Task: estimate the GGA-PBEsol result for Sc2CuAg2 in I4/mmm.
Answer: calculated band gap 0.00 eV

Q: What does HSE06 give for ordered In0.75Al0.25Sb in P3m1?
A: The calculated smallest direct gap is 0.699 eV.